## BaSrO2 in R-3m, rhombohedral, F interstitial (F_i)
r2SCAN meta-GGA results
remark: may include the filling of a band
binding energy for single-F insertion: 1.59 eV

## W2C in Pbcn, interstitial F
r2SCAN meta-GGA results
binding energy for single-F insertion: -0.38 eV
ΔV_rel(F_i): 10.6 Å3
change in total cell magnetisation on addition of one fluorine atom: 0.00 μB